SCAN run on Ba₂FeNbO₆ (BFN) (P4/mmm, #123) (remark: not the ground state) finished: mean density of states in a window of roughly ±0.4 eV centred on EF = 0.142 states/eV per atom, spin polarization P close to the Fermi level = -53.45 %, largest on-site spin moment = 3.993 μB
DFT (PBEsol) run on TiCrC₂ (R3̄m, #166), neutral Ti monovacancy (V_Ti), 28-atom cell finished: mean density of states in a window of roughly ±0.4 eV centred on EF = 0.497 states/eV per atom
BLYP run on ordered TiGe₀.₂₅Si₁.₇₅ (C2, #5), Hf atom occupying a Ti lattice site (Hf_Ti) (next to 10 Si), 25% Hf finished: mean density of states in a window of roughly ±0.4 eV centred on EF = 0.364 states/eV per atom
DFT (PBEsol) run on Hf₄Al₃ (Cmmm, #65), Cd atom occupying an Al lattice site (Cd_Al), 1 in 12 finished: mean density of states in a window of roughly ±0.4 eV centred on EF = 0.510 states/eV per atom
DFT (PBE) run on PdNiGeSi (Pm, #6), Pb atom occupying a Ge lattice site (Pb_Ge) (next to 2 Ge, 2 Ni and 4 Pd), 1 in 8 finished: mean density of states in a window of roughly ±0.4 eV centred on EF = 0.301 states/eV per atom
RPBE run on La₂Sb (I4/mmm, #139), neutral interstitial H atom (Hᵢ), 30-atom cell finished: mean density of states in a window of roughly ±0.4 eV centred on EF = 1.045 states/eV per atom
r2SCAN+rVV10 run on Si₆C₅Ge (Pmm2, #25), neutral Ge self-interstitial (Geᵢ), 48-atom cell finished: mean density of states in a window of roughly ±0.4 eV centred on EF = 0.085 states/eV per atom
DFT (r2SCAN) run on In3Sn (I4/mmm) (remark: doubtful) finished: mean density of states in a window of roughly ±0.4 eV centred on EF = 0.441 states/eV per atom
SCAN run on TaW₃Se₈ (P6̄m2, #187) (remark: doubtful) finished: mean density of states in a window of roughly ±0.4 eV centred on EF = 0.194 states/eV per atom
optB88-vdW run on B1 hafnium mononitride, neutral N self-interstitial (Nᵢ), 32-atom cell finished: mean density of states in a window of roughly ±0.4 eV centred on EF = 0.291 states/eV per atom
DFT (PBE) run on SnSi2Ge3 (P3m1), Sb substituting for Ge (next to 3 Si and 1 Sn), 8.33% Sb finished: mean density of states in a window of roughly ±0.4 eV centred on EF = 0.162 states/eV per atom
DFT (PBEsol) run on HfB₂ (hafnium diboride) (P3̄m1, #164) finished: mean density of states in a window of roughly ±0.4 eV centred on EF = 0.083 states/eV per atom
optB88-vdW run on ordered Ta₀.₇₅Nb₀.₂₅C (Cmmm, #65), Pb atom occupying a Ta lattice site (Pb_Ta) (site 2 of 2), 1 in 12 finished: mean density of states in a window of roughly ±0.4 eV centred on EF = 0.335 states/eV per atom
DFT (LDA) run on Ba₂Sr₂IrRhO₈ (Amm2, #38) finished: mean density of states in a window of roughly ±0.4 eV centred on EF = 0.485 states/eV per atom, spin polarization P close to the Fermi level = -7.71 %, largest on-site spin moment = 0.308 μB
DFT (LDA) run on Hf₄NbN₅ (R3̄m, #166) finished: mean density of states in a window of roughly ±0.4 eV centred on EF = 0.312 states/eV per atom
r2SCAN+rVV10 run on MoReS3Se (Pm) finished: mean density of states in a window of roughly ±0.4 eV centred on EF = 0.412 states/eV per atom
revTPSS run on Ti₂NbVSi₈ (Pmm2, #25), Ge atom occupying a Si lattice site (Ge_Si) (site 1 of 8), 6.25% Ge finished: mean density of states in a window of roughly ±0.4 eV centred on EF = 0.432 states/eV per atom
DFT (PBEsol) run on Hf₂TiIrSi₄ (Pm, #6), Zr atom occupying a Hf lattice site (Zr_Hf) (site 1 of 2), 25% Zr finished: mean density of states in a window of roughly ±0.4 eV centred on EF = 0.472 states/eV per atom
r2SCAN+rVV10 run on HfTi7Si8 (Pm), neutral Si vacancy (site 3 of 8), 32-atom cell finished: mean density of states in a window of roughly ±0.4 eV centred on EF = 0.487 states/eV per atom
vdW-DF run on Li₄Sr (P6₃/mmc, #194) finished: mean density of states in a window of roughly ±0.4 eV centred on EF = 0.618 states/eV per atom
DFT (PBEsol) run on TiCrP (P6̄2m, #189) finished: mean density of states in a window of roughly ±0.4 eV centred on EF = 0.593 states/eV per atom
DFT (PBE) run on Ga₄Bi₃Sb (I4mm, #107), S atom occupying a Bi lattice site (S_Bi) (site 2 of 2), 1 in 12 finished: mean density of states in a window of roughly ±0.4 eV centred on EF = 0.327 states/eV per atom
DFT (PBE) run on Ga₂Sc₂PN₃ (I4/mmm, #139) (remark: doubtful) finished: mean density of states in a window of roughly ±0.4 eV centred on EF = 0.184 states/eV per atom
DFT (PBEsol) run on In₂GaSb₃ (P3m1, #156), neutral Sb monovacancy (V_Sb) (next to 3 Ga and 1 In), 24-atom cell (remark: doubtful) finished: mean density of states in a window of roughly ±0.4 eV centred on EF = 0.183 states/eV per atom
PBE+D3(BJ) run on MoTaSe₂S₂ (P6̄m2, #187), Sb atom occupying a Ta lattice site (Sb_Ta), 11.1% Sb (remark: doubtful: the average over energy may be far from the value at the Fermi level itself, and can even change the other way) finished: mean density of states in a window of roughly ±0.4 eV centred on EF = 0.299 states/eV per atom
r2SCAN+rVV10 run on TaWTe₄ (P6̄m2, #187), Sb atom occupying a Te lattice site (Sb_Te) (next to 3 W), 1 in 16 (remark: doubtful: the average over energy may be far from the value at the Fermi level itself, and can even change the other way) finished: mean density of states in a window of roughly ±0.4 eV centred on EF = 0.473 states/eV per atom
DFT (PBEsol) run on Sc₂AgTiN₄ (P6̄m2, #187), neutral Ti monovacancy (V_Ti), 32-atom cell finished: mean density of states in a window of roughly ±0.4 eV centred on EF = 0.311 states/eV per atom
DFT (PBEsol) run on Ru4RhCoAl6 (P4mm) finished: mean density of states in a window of roughly ±0.4 eV centred on EF = 0.552 states/eV per atom
optB88-vdW run on TaSnSe4 (P2/m) finished: mean density of states in a window of roughly ±0.4 eV centred on EF = 0.363 states/eV per atom
DFT (r2SCAN) run on V₃Sb₂ (R3̄m, #166) finished: mean density of states in a window of roughly ±0.4 eV centred on EF = 0.707 states/eV per atom
vdW-DF-C09 run on GeSi₃C₃Sn (Cm, #8) finished: mean density of states in a window of roughly ±0.4 eV centred on EF = 0.116 states/eV per atom
revPBE run on Ru₂RhPt (P3m1, #156) finished: mean density of states in a window of roughly ±0.4 eV centred on EF = 1.202 states/eV per atom